Computed values

Calculations on gaseous ScClI2 with ωB97X-D3(BJ) yield a magnitude of the dipole moment of 0.21 D.

With rev-vdW-DF2//r2SCAN+rVV10, we obtain for the etch step *GaF + *NH + HF(g) + HF(g) → *GaF-F + *NH-H + HF(g) (HF splitting its H-F bond over GaF and NH, with a second HF as the proton's relay) on F/H-terminated GaN(10-10) (one F per surface Ga, one H per surface N) (0.99 nm² surface cell) (remark: not checked against measurements; a higher saddle may lie on the way; a lower path may exist; the saddle covers only a later part of the step) an E(TS) − E(adsorbed reactants) of 2.16 eV and a ΔE_TS vs. isolated reactants of 1.15 eV.

With r2SCAN+rVV10, we obtain for a gain peak (mostly the symmetric C-H stretch of CH3 bonded to In; the higher in wavenumber of 2 such) in the infrared difference spectrum (after less before, reacting groups only, field normal to the surface, 20 cm-1 line width) of the step O-H* + InMe3 → O-InMe2* + CH4 on hydroxylated m-HfO2(-111) with 2.3 terminal and 2.3 bridging OH groups per nm² (cell area 1.3 nm²) (remark: such values missed their lab check in r2SCAN+rVV10; noisy force constants; the product may have lower forms) a harmonic frequency ω of 3026 cm⁻¹.

Calculations on the protonolysis reaction MoI4(g) + CH3OH(g) → Mo(CH3O)I3(g) + HI(g) with r2SCAN-D4//ωB97X-D3(BJ) (remark: the same calculation in ωB97M-V missed its lab check on transition metals' reaction enthalpies) yield a reaction enthalpy ΔH_r (298 K) of 20.2 kJ mol⁻¹.

With ωB97M-V//ωB97X-D3(BJ), we obtain for the prereaction complex for the ligand exchange TiH3Cl(g) + AlH3(g) → TiH4(g) + AlH2Cl(g) (spin multiplicity 1) (remark: not checked against measurements) a 298 K enthalpy referenced to the isolated reactants of -173.2 kJ mol⁻¹.

Calculations on a shorted capacitor of tetragonal (P42/nmc) Hf0.5Zr0.5O2 (100) between O-ended IrO2(100) electrodes (8 cation planes thick, ordered alloy, clamped to the polar phase's lattice, pseudocubic indices, fourfold axis in the plane along the polar phase's long axis, rutile IrO2 strained to fit the film, abrupt single-domain model) with r2SCAN+rVV10 (remark: not checked against measurements) yield a second in-plane principal strain ε_2 of the electrode lattice-matched to the film (tension positive) of -4.7 % and a principal strain ε_max of the electrode constrained to the film lattice (negative if compressive) of -2.9 %.

With r2SCAN ΔSCF on r2SCAN+rVV10 geometries, we obtain for a C atom (in C10H31N5Ta; bonded to 3 H and N; one of 10 alike) of reacted Ta(NMe2)5 (turned into C10H31N5Ta (with H from the slab, on Ga and O)) on amorphous InGaZnO4 with 6.9 OH per nm² (coverage 0.86 per nm²) (remark: not checked against measurements; one small patch, and a learned potential made the glass; the surface is metastable, as it has a lower form; other products may be lower) a C 1s CLS relative to the C bound to 3 H and N in gas-phase PDMAT of -0.04 eV.

With ωB97X-D3(BJ), we obtain for the transition state of the gas-phase abstraction Ni(tmeda)Cl2 + Cl → Ni(CH3N(CH2)CH2CH2N(CH3)CH3)Cl2 + HCl (doublet path; tmeda: tetramethylethylenediamine) (remark: spin-contaminated) a d(C–H) of the breaking bond of 1.39 Å, a C-H Mayer bond order (breaking bond) of 0.42, a r(Cl–H) for the bond being formed of 1.46 Å and a forming-bond Cl-H Mayer BO of 0.60.

With r2SCAN-D4//ωB97X-D3(BJ), we obtain for the reactant complex of the gas-phase ligand exchange SiH(N(CH3)2)3 + Zn(C2H5)2 → SiH(CH2CH3)(N(CH3)2)2 + Zn(N(CH3)2)(C2H5) (spin multiplicity 1) (remark: not checked against measurements) a 298 K enthalpy referenced to the isolated reactants of -40.0 kJ mol⁻¹.

Calculations on an O atom (bonded to 3 In and 1 Zn at 1.96 to 2.24 Å) in amorphous multicomponent oxide with In, Ga and Zn cations in a mole ratio of 3:1:1 (sample 7, generated by quenching, no defect introduced) with HSE06 on r2SCAN geometries (remark: such values missed their lab check; a learned potential made the glass) yield an electric quadrupole coupling constant C_Q of the O-17 nucleus of -1.99 MHz.

Calculations on an In atom (with a share of the trapped electrons; neighbours O at 2.07, 2.17 and 2.18 Å; nearest metal In at 2.89 Å; 1.57 Å from the defect) at an O vacancy with one H 2.6 Å away (charge -1; as H on metal; the missing O was bonded to 2 In and 2 Zn; the metals nearest to the vacant site are In at 1.6 Å, In at 1.9 Å, Zn at 2.6 Å, Zn at 2.7 Å and Zn at 2.9 Å) in amorphous multicomponent oxide with In, Ga and Zn cations in a mole ratio of 5:1:6 with r2SCAN meta-GGA (remark: a learned potential made the glass; it may ionize in a larger cell; metals trap two of the electrons, and in HSE06 such forms are almost never as stable as charge +1) yield a change in s-orbital occupation in the atomic sphere relative to the same atom in the defect-free structure of 0.14.

With B3LYP-D4/C-PCM, we obtain for the first transition state in the aqueous oxidation of the Si-H bond of Si(SiH3)2(OH)-H (a cluster model of silicon) by H2O2 with HCl (3 further explicit waters, etchant at 1 mol/L, its parts already together, multistep oxidation; at this point: Si-O forms and H transfer) an internuclear distance of the scissile Si–H bond to the leaving group of 1.466 Å, a magnitude of the imaginary wavenumber of 524 cm⁻¹, a bond-forming Si–O distance of 2.437 Å and a forming bond–leaving group bond angle of 76 °.

Calculations on the attack of aqueous F⁻, accompanied by NH4⁺, that breaks the Si–Si bond of the Si cluster model SiH2F-SiH3 (associative mechanism, 3 additional explicit waters, preformed etchant complex at 1 mol/L) with PBE0-D3(BJ)/SMD//B3LYP-D4 (remark: this method missed its lab check; the change with temperature is unreliable) yield a per-bond log10 TST rate (rate in s⁻¹) for 1 M preassociated etchant at T = 80 °C of 1.5.

Calculations on Ag_Ti defect at a depth of 0.6 Å in Si/Ti-terminated C54-TiSi2(131) (c > b > a cell setting) with rev-vdW-DF2 yield a vertical position of Ag above the clean surface's outermost atoms of -0.58 Å, an Ag displacement from the ideal lattice site of 0.19 Å, a distance between Ag and the closest Si atom of 2.60 Å, a distance between Ag and the closest Ti atom of 3.03 Å, a Bader charge of the silver atom of -0.33 e and a maximum host-atom displacement of 0.31 Å.

Calculations on an O atom (bonded to 1 In and 3 Zn; 3.95 Å from the defect) at an O vacancy holding two H (charge 0; as two H on metals; the missing O was bonded to 3 In and 1 Zn; nearest metals In at 2.0 Å, Zn at 2.3 Å, In at 2.5 Å, In at 2.5 Å and Zn at 2.6 Å) in amorphous multicomponent oxide with In, Ga and Zn cations in a mole ratio of 2:1:3 with r2SCAN meta-GGA (remark: not checked against measurements; a learned potential made the glass; with the core hole its sign may differ) yield an initial-state O 1s core-level shift (CLS) from the mean O binding energy in the defect-free film of 0.67 eV and an O 1s binding energy shift in the initial-state approximation, relative to the same atom without the defect of 0.13 eV.

With ωB97M-V//r2SCAN+rVV10, we obtain for CHF3 adsorbed on hydroxylated β-Ga2O3(010), with 5.8 terminal OH and 5.8 bridging OH per nm² (coverage 0.73 per nm², intact) (remark: not checked against measurements) an E_ad (negative values indicate attraction to the surface) of -0.57 eV.

Calculations on Sr on Hf's site next to a vacancy of O in HfZrO4 in Pc (polar orthorhombic phase, Hf and Zr in alternate (001) planes, charge -2, on the O site with 2 Hf at 2.04 to 2.13 Å and 1 Zr at 2.17 Å) with r2SCAN meta-GGA (remark: such values missed their lab check, which had only other elements; the frozen core may make Hf's shifts 10 to 20% too large) yield an initial-state Hf 4f BE shift vs. pristine bulk (one atom, 2.8 Å from defect center) of -0.47 eV.

With HSE06-D3(BJ)//r2SCAN+rVV10, we obtain for the reaction O-Zr(NEtMe)3* + H2 → O-ZrH(NEtMe)2* + HNEtMe (co-reactant's ligand exchange; following O-H* + Zr(NEtMe)4 → O-Zr(NEtMe)3* + HNEtMe; the grafted Zr is bonded to one O and one OH of the surface) on low-cristobalite SiO2(101) carrying 4.9 single (Q³) SiOH groups per 100 Å² (1.63 nm² supercell) a calculated thin-slab band gap with surface states for the starting surface of 4.36 eV, a vacuum-aligned highest occupied eigenvalue of the initial slab of -5.38 eV, a vacuum-aligned lowest empty level of the slab before the surface reaction of -1.03 eV, a calculated thin-slab E_g at the TS including surface states of 4.49 eV, a calculated band gap of the thin slab after the reaction step (surface states included, any gas-phase product removed) of 4.78 eV and a top of the slab's occupied states referenced to vacuum after the step once any gaseous product has left of -5.81 eV.

Calculations on an O vacancy near the interface of amorphous Al2O3 on β-Ga2O3(-201) (1.1 Å into the β-Ga2O3 from interface 1, at a site bonded to 3 Ga) with HSE06 hybrid DFT (remark: one site in one model; a metastable level; this method missed its lab check) yield a (+1/0) trap energy level above the β-Ga2O3 valence band (E_T − E_V) of 1.99 eV, a transition level below conduction band of β-Ga2O3 (+1/0) of 2.21 eV, a Fermi level above the amorphous Al2O3 VBM at which charge states +1 and 0 have equal formation energy of 1.30 eV and an E_c − E(+1/0), amorphous Al2O3 of 4.14 eV.

With HSE06 on r2SCAN geometries, we obtain for an O atom (bonded to 4 In; 3.28 Å from the defect) at an O vacancy holding one H (charge +1; as H on metal; the missing O was bonded to 4 In; nearest metals In at 2.1 Å, In at 2.2 Å, In at 2.3 Å, In at 2.8 Å and In at 3.8 Å) in amorphous multicomponent oxide with In, Ga and Zn cations in a mole ratio of 4:1:1 (remark: such values missed their lab check; a learned potential made the glass) an electric quadrupole coupling constant C_Q of the O-17 nucleus of -3.29 MHz.

Calculations on an added argon atom in amorphous Ta36Si14N50 (averaged over the simulated samples, no tunneling contribution) with PBEsol + harmonic transition-state theory on rescaled r2SCAN geometries and vibrations (remark: not checked against measurements; one hop may have a higher saddle; mostly host atoms move at a saddle, so the prefactor is poor; the glass itself settled at a site, which makes this unsure; the chain of hops may not join up in DFT; leaves out a cell with no converged saddle; for H in metallic glasses such barriers are mostly above the measured ones; a learned potential made the glass; may be off by several orders of magnitude) yield a log₁₀ D (D in m²/s) at 25 °C of -82.3, a log₁₀ D (D in m²/s) at 100 °C of -67.1 and a log₁₀ D (D in m²/s) at 400 °C of -40.2.

Calculations on gaseous SiH2Cl2 (name: dichlorosilane (DCS)) with G0W0@ωB97X-D3(BJ)//ωB97X-D3(BJ) (remark: not checked against measurements) yield an E_B of occupied level 8 (numbered from the HOMO, degenerate levels grouped) of 25.5 eV and an E_B of occupied level 9 (numbered from the HOMO, degenerate levels grouped) of 26.1 eV.

With ωB97M-V with measured sublimation enthalpies and rev-vdW-DF2's formation energy of the solid, we obtain for the reaction 5 Ti(CH3)2Cp2(g) + 3 SiH3CH3(g) → Ti5Si3(s) + 10 CpH(g) + 13/2 C2H4(g) + 6 H2(g) (remark: this method missed its lab check) a change in enthalpy on reaction, ΔH, at 298 K of 7.56 eV.

Calculations on a Ga atom (bonded to 6 O; 2.58 Å from the defect) at interstitial H (charge -1; as a hydroxyl; nearest metals Ga at 2.3 Å, Ga at 2.6 Å, In at 2.7 Å, Ga at 2.8 Å and Ga at 3.1 Å) in a-In-Ga-O (cation ratio In:Ga = 1:5) with HSE06 on r2SCAN geometries (remark: such values missed their lab check; a learned potential made the glass; metals trap two of the electrons, and in HSE06 such forms are almost never as stable as charge +1) yield a ⁷¹Ga QCC (C_Q) of -6.6 MHz.

With HSE06 hybrid DFT, we obtain for interstitial sulfur in c-boron nitride (in the lowest-energy configuration along its migration path) (remark: not checked against measurements) a lowest principal value of the force dipole tensor at defect charge q = 0 (positive when it dilates the crystal) of 35.5 eV, a middle principal value of the elastic dipole tensor P_ij at q = 0 (positive = expands the crystal) of 40.2 eV and an elastic dipole tensor, max. principal value (q = 0, > 0 for expansion) of 71.8 eV.

With r2SCAN+rVV10//rev-vdW-DF2, we obtain for the reaction AlClF2* → AlClF* + F* on Al-terminated Ni2Al3(10-11) (remark: this method puts whole depositions too far uphill) a ΔE of reaction with adsorbates at infinite separation of 0.43 eV.

Calculations on SiF3N(CH3)2(ads) → SiF2N(CH3)2(ads) + F(ads) on HfSi(210) (Si termination, b < c < a setting) with RPBE//rev-vdW-DF2 (remark: not checked against measurements) yield a ΔE of reaction with adsorbates at infinite separation of -0.79 eV.

Calculations on the band of the antisymmetric Si-N stretch of NH bonded to two Si (mixed with the Si-O stretch of OH bonded to Si; one mode per cell) at the reacting site before the step O-H* + HfCl4 → O-HfCl3* + HCl on OH/NH-terminated β-Si3N4(0001) (6.0 OH nm⁻², 6.0 NH nm⁻²) (cell area 1.5 nm²) with r2SCAN+rVV10 (remark: not checked against measurements) yield an IR band intensity per simulation cell (electric field along the surface normal) of 36 km/mol.

Calculations on an O vacancy near the interface of SiO2 deposited on the polar faces of GaN (depth 1.2 Å in a-SiO2 from interface 1 with the Ga face (0001) of GaN) with HISS (remark: one site in one model; shallow levels aren't counted) yield a stable charge state at the VBM of GaN of 2 e and a stable charge state for the Fermi level at the GaN conduction band minimum of 0.00 e.

Calculations on Ru(C6H6)(chd) adsorbed on Ru(10-15) precovered with 5.9 CO per nm² (1.69 nm² cell, chd: 1,3-cyclohexadiene) with rev-vdW-DF2 (remark: an adsorbate's ring lies on the surface, and has nearly left its metal) yield a Bader charge on the adsorbate (net) of -0.16 e, a work function shift upon adsorption of -1.23 eV and a largest harmonic frequency of the adsorbed species of 3091 cm⁻¹.

Calculations on the aqueous conversion of [Mn(C2HO4)(H2O)4]⁺ (octahedral, sextet, ligand bound by 2 carboxyl O, protonated at carboxyl O) to [Mn(C2HO4)(H2O)5]⁺ (octahedral, sextet, ligand bound by 1 carboxyl O, protonated at carboxyl O) (balanced by liquid water; ligand, in any protonation state: oxalate) with r2SCAN-D4/SMD//B3LYP-D4 with no outer waters (remark: not checked against measurements) yield a ΔG⦵ at 25 °C of 1.9 kJ mol⁻¹.

Calculations on Au at the Σ13 (320)[001] symmetric tilt grain boundary in fcc Cu (one segregated atom for every 0.69 nm² of boundary) with r2SCAN meta-GGA (remark: only its sign was checked against measurements) yield a Rice-Wang change in cleavage work per impurity atom (negative when embrittling), impurity at its minimum-energy site on either cleaved surface of -0.04 eV and a change in ideal work of separation per area, solute in its most stable free-surface site on either side of -0.01 J/m^2.